Computed values

a-InGaZnO4 (cooling rate 270 K/ps), O atom (bonded to 2 Ga and 1 Zn; 2.99 Å from the defect) at an O vacancy (charge 0; the missing O was bonded to 1 In, 2 Ga and 1 Zn; nearest metals Ga at 1.5 Å, Zn at 1.7 Å, Ga at 2.4 Å, In at 2.5 Å and In at 3.5 Å) by r²SCAN (remark: not checked against measurements; a learned potential made the glass; with the core hole its sign may differ) -> initial-state O 1s core-level binding energy shift relative to the O average in the defect-free film 0.34 eV, initial-state O 1s core-level binding energy shift relative to the same atom in the defect-free structure 0.12 eV